Relaxed structures from a DFT study of the reaction Zn(C2H5)2(g) → ZnC2H5* + C2H5* (dissociative adsorption; ZnC2H5 goes to the P atom and C2H5 to the Ga atom) at two bonded surface atoms (bare Ga and bare P) on clean GaP(110)

They can include metastable forms, forms that only their symmetry keeps from distorting, and reference structures, such as a clean host or a free molecule. Many lattices were held, and may come from another functional. Learned potentials proposed many of the starting structures, and made any amorphous part.

A slab (4 C, 30 Ga, 22 H, 30 P and 1 Zn atoms), relaxed in r2SCAN+rVV10 with the first 24 atoms held:
87
Lattice="11.5332 0 0 0 10.8736 0 0 0 27.5" pbc="T T F"
H 1.922 3.625 6
H 5.767 3.625 6
H 9.611 3.625 6
H 1.922 9.062 6
H 5.767 9.062 6
H 9.611 9.062 6
H 0 0.534 6.114
H 3.844 0.534 6.114
H 7.689 0.534 6.114
H 0 5.97 6.114
H 3.844 5.97 6.114
H 7.689 5.97 6.114
P 0 1.359 7.282
P 3.844 1.359 7.282
P 7.689 1.359 7.282
Ga 1.922 2.718 7.282
Ga 5.767 2.718 7.282
Ga 9.611 2.718 7.282
P 0 6.796 7.282
P 3.844 6.796 7.282
P 7.689 6.796 7.282
Ga 1.922 8.155 7.282
Ga 5.767 8.155 7.282
Ga 9.611 8.155 7.282
P 1.923 4.023 9.207
P 5.769 4.004 9.231
P 9.61 4.009 9.225
Ga 3.855 5.371 9.177
Ga 7.686 5.369 9.176
Ga 11.527 5.371 9.173
P 1.923 9.443 9.224
P 5.77 9.447 9.218
P 9.607 9.45 9.215
Ga 0 10.806 9.176
Ga 3.846 10.803 9.165
Ga 7.689 10.815 9.178
P -0.001 1.284 11.121
P 3.848 1.302 11.082
P 7.689 1.283 11.122
Ga 1.917 2.655 11.095
Ga 9.606 2.65 11.137
P 3.854 6.7 11.134
P 7.691 6.694 11.134
P 11.52 6.707 11.121
Ga 1.922 8.055 11.114
Ga 5.775 8.073 11.112
Ga 9.603 8.081 11.109
Ga 5.78 2.663 11.162
P 1.923 4.07 13.004
P 1.923 9.456 13.03
P 5.777 9.476 13.026
P 9.599 9.475 13.021
Ga 3.849 10.812 12.997
P 5.771 3.941 13.129
P 9.603 3.993 13.089
Ga 7.656 5.349 13.12
Ga 3.906 5.369 13.125
Ga 11.505 5.388 13.108
Ga -0.001 10.812 13.086
Ga 7.684 10.868 13.122
Ga 1.833 2.343 14.503
Ga 5.771 7.729 14.541
Ga 9.607 7.732 14.535
Ga 9.575 2.229 14.627
Ga 1.917 7.725 14.579
P 3.852 1.294 14.942
Ga 5.923 2.639 15.142
P 7.689 6.602 15.146
P 0.019 1.122 15.165
P 7.69 1.072 15.188
P 3.848 6.601 15.16
P 11.521 6.586 15.155
Zn 2.914 10.6 16.27
H 5.505 4.682 16.61
C 5.823 3.661 16.845
H 7.945 4.115 17.036
H 1.555 8.573 17.053
H 5.019 3.211 17.439
C 2.177 9.336 17.541
C 7.137 3.66 17.618
H 7.451 2.647 17.887
H 3.912 8.05 17.877
H 1.467 9.939 18.123
C 3.222 8.682 18.444
H 7.055 4.238 18.546
H 3.822 9.426 18.977
H 2.75 8.045 19.199

A slab (4 C, 30 Ga, 22 H, 30 P and 1 Zn atoms), relaxed in r2SCAN+rVV10 with the first 24 atoms held:
87
Lattice="11.5332 0 0 0 10.8736 0 0 0 27.5" pbc="T T F"
H 1.922 3.625 6
H 5.767 3.625 6
H 9.611 3.625 6
H 1.922 9.062 6
H 5.767 9.062 6
H 9.611 9.062 6
H 0 0.534 6.114
H 3.844 0.534 6.114
H 7.689 0.534 6.114
H 0 5.97 6.114
H 3.844 5.97 6.114
H 7.689 5.97 6.114
P 0 1.359 7.282
P 3.844 1.359 7.282
P 7.689 1.359 7.282
Ga 1.922 2.718 7.282
Ga 5.767 2.718 7.282
Ga 9.611 2.718 7.282
P 0 6.796 7.282
P 3.844 6.796 7.282
P 7.689 6.796 7.282
Ga 1.922 8.155 7.282
Ga 5.767 8.155 7.282
Ga 9.611 8.155 7.282
P 1.924 4.012 9.218
P 5.767 4.016 9.213
P 9.612 4.011 9.219
Ga 0.001 5.373 9.178
Ga 3.844 5.376 9.179
Ga 7.691 5.375 9.179
P 1.923 9.45 9.219
P 5.767 9.443 9.222
P 9.611 9.451 9.218
Ga 0.001 10.808 9.176
Ga 3.848 10.806 9.174
Ga 7.685 10.806 9.174
P 0 1.267 11.131
P 3.848 1.274 11.121
P 7.688 1.273 11.124
Ga 1.921 2.637 11.11
Ga 5.77 2.647 11.106
Ga 9.612 2.64 11.115
P 0 6.714 11.125
P 3.842 6.719 11.123
P 7.695 6.72 11.125
Ga 1.921 8.084 11.12
Ga 5.769 8.082 11.13
Ga 9.613 8.088 11.121
P 1.925 4.023 13.028
P 9.604 4.029 13.034
P 5.77 4.069 13.002
Ga -0.001 5.381 13.107
Ga 3.836 5.408 13.116
Ga 7.694 5.423 13.125
P 1.927 9.45 13.06
P 5.768 9.426 13.055
P 9.607 9.455 13.061
Ga 0.002 10.808 13.118
Ga 3.863 10.796 13.086
Ga 7.67 10.807 13.101
Ga 5.785 2.377 14.547
Ga 1.899 2.3 14.567
Ga 9.632 2.297 14.563
Ga 1.928 7.687 14.578
Ga 9.604 7.697 14.583
Ga 5.757 7.826 14.777
P 3.866 1.185 15.095
P 7.682 1.176 15.128
P 0.001 1.137 15.178
P 3.836 6.543 15.17
P 7.69 6.563 15.182
P 11.531 6.559 15.164
H 6.567 9.41 16.089
H 4.735 9.232 16.182
H 6.364 3.528 16.653
C 5.676 9.363 16.737
H 4.592 3.541 16.857
Zn 5.548 0.449 17.134
C 5.544 3.427 17.387
H 5.919 7.378 17.681
C 5.825 8.44 17.941
H 5.643 4.314 18.027
C 5.625 2.116 18.163
H 6.712 8.706 18.522
H 4.962 8.53 18.606
H 6.554 2.084 18.745
H 4.806 2.077 18.893

A slab (4 C, 30 Ga, 22 H, 30 P and 1 Zn atoms), relaxed in r2SCAN+rVV10 with the first 24 atoms held:
87
Lattice="11.5332 0 0 0 10.8736 0 0 0 27.5" pbc="T T F"
H 1.922 3.625 6
H 5.767 3.625 6
H 9.611 3.625 6
H 1.922 9.062 6
H 5.767 9.062 6
H 9.611 9.062 6
H 0 0.534 6.114
H 3.844 0.534 6.114
H 7.689 0.534 6.114
H 0 5.97 6.114
H 3.844 5.97 6.114
H 7.689 5.97 6.114
P 0 1.359 7.282
P 3.844 1.359 7.282
P 7.689 1.359 7.282
Ga 1.922 2.718 7.282
Ga 5.767 2.718 7.282
Ga 9.611 2.718 7.282
P 0 6.796 7.282
P 3.844 6.796 7.282
P 7.689 6.796 7.282
Ga 1.922 8.155 7.282
Ga 5.767 8.155 7.282
Ga 9.611 8.155 7.282
P 1.922 4.019 9.213
P 5.768 4.006 9.229
P 9.609 4.009 9.225
Ga 3.853 5.371 9.176
Ga 7.686 5.37 9.176
Ga 11.528 5.37 9.174
P 1.922 9.447 9.22
P 5.769 9.447 9.221
P 9.609 9.452 9.213
Ga 3.846 10.805 9.167
Ga 7.688 10.814 9.179
Ga 11.532 10.809 9.177
P 3.848 1.301 11.088
P 7.687 1.283 11.121
P 11.529 1.282 11.126
Ga 1.914 2.65 11.105
Ga 9.605 2.651 11.138
P 3.848 6.702 11.132
P 7.694 6.705 11.127
P 11.524 6.705 11.124
Ga 1.92 8.064 11.11
Ga 5.771 8.072 11.116
Ga 9.609 8.083 11.107
Ga 5.779 2.665 11.159
P 1.924 4.045 13.029
P 1.922 9.467 13.026
P 5.779 9.471 13.036
P 9.595 9.477 13.021
Ga 3.855 10.809 13.005
P 5.782 3.971 13.106
P 9.602 3.998 13.088
Ga 3.895 5.367 13.12
Ga 7.667 5.368 13.11
Ga 11.513 5.378 13.112
Ga 11.525 10.816 13.097
Ga 7.681 10.872 13.123
Ga 1.914 7.709 14.531
Ga 9.606 7.734 14.535
Ga 9.572 2.236 14.627
Ga 1.808 2.322 14.551
Ga 5.77 7.722 14.554
P 3.88 1.344 14.912
Ga 5.924 2.685 15.112
P 7.673 1.095 15.18
P 11.522 1.105 15.186
P 3.837 6.599 15.155
P 7.694 6.597 15.151
P 11.525 6.592 15.153
Zn 3.69 10.673 16.526
H 5.537 4.721 16.603
C 5.819 3.688 16.828
H 7.947 4.079 17.08
H 5.624 8.379 17.33
H 4.987 3.256 17.398
C 7.111 3.638 17.635
H 3.098 8.518 17.685
H 7.392 2.612 17.893
C 3.755 9.357 17.937
C 5.181 8.867 18.206
H 5.852 9.684 18.487
H 7.021 4.201 18.571
H 3.33 9.822 18.835
H 5.204 8.127 19.013

A slab (4 C, 30 Ga, 22 H, 30 P and 1 Zn atoms), relaxed in r2SCAN+rVV10 with the first 24 atoms held:
87
Lattice="11.5332 0 0 0 10.8736 0 0 0 27.5" pbc="T T F"
H 1.922 3.625 6
H 5.767 3.625 6
H 9.611 3.625 6
H 1.922 9.062 6
H 5.767 9.062 6
H 9.611 9.062 6
H 0 0.534 6.114
H 3.844 0.534 6.114
H 7.689 0.534 6.114
H 0 5.97 6.114
H 3.844 5.97 6.114
H 7.689 5.97 6.114
P 0 1.359 7.282
P 3.844 1.359 7.282
P 7.689 1.359 7.282
Ga 1.922 2.718 7.282
Ga 5.767 2.718 7.282
Ga 9.611 2.718 7.282
P 0 6.796 7.282
P 3.844 6.796 7.282
P 7.689 6.796 7.282
Ga 1.922 8.155 7.282
Ga 5.767 8.155 7.282
Ga 9.611 8.155 7.282
P 1.921 4.01 9.219
P 5.766 4.018 9.212
P 9.611 4.011 9.219
Ga 0 5.373 9.178
Ga 3.841 5.376 9.179
Ga 7.691 5.376 9.18
P 1.921 9.449 9.22
P 5.766 9.442 9.223
P 9.611 9.449 9.22
Ga 0 10.808 9.177
Ga 3.847 10.806 9.174
Ga 7.685 10.805 9.174
P 3.845 1.274 11.122
P 7.686 1.274 11.121
P 11.532 1.265 11.134
Ga 1.918 2.638 11.116
Ga 5.765 2.647 11.102
Ga 9.612 2.639 11.115
P -0.001 6.713 11.128
P 3.839 6.718 11.126
P 7.692 6.718 11.126
Ga 1.919 8.085 11.122
Ga 5.765 8.082 11.134
Ga 9.612 8.086 11.123
P 1.925 4.024 13.035
P 9.604 4.026 13.033
P 5.765 4.066 13.003
Ga 3.836 5.413 13.123
Ga 7.692 5.416 13.125
Ga 11.532 5.38 13.112
P 5.764 9.426 13.061
P 1.925 9.451 13.064
P 9.604 9.452 13.063
Ga 3.859 10.803 13.094
Ga 7.669 10.803 13.091
Ga 11.532 10.809 13.125
Ga 5.765 2.345 14.518
Ga 1.9 2.296 14.57
Ga 9.635 2.298 14.567
Ga 1.926 7.689 14.582
Ga 9.6 7.691 14.582
Ga 5.763 7.828 14.79
P 3.859 1.18 15.123
P 7.675 1.183 15.118
P -0.001 1.136 15.186
P 3.838 6.551 15.18
P 7.69 6.551 15.182
P 11.53 6.56 15.168
H 6.675 9.313 16.134
H 4.834 9.325 16.175
C 5.768 9.345 16.757
Zn 5.809 0.425 17.18
H 5.59 2.936 17.366
H 5.744 7.335 17.677
H 8.014 2.467 18.028
C 5.789 8.396 17.951
C 5.853 2.152 18.094
H 6.698 8.538 18.539
H 4.94 8.591 18.612
H 5.044 2.168 18.834
C 7.192 2.484 18.752
H 7.188 3.48 19.21
H 7.445 1.765 19.537
